[r²SCAN+U] trigonal YCrMoO₆ (P3̄1c): ⟨q_Bader⟩(Y) = 2.35 e, ⟨q_Bader⟩(Cr) = 1.88 e, ⟨q_Bader⟩(Mo) = 2.94 e, ⟨q_Bader⟩(O) = -1.19 e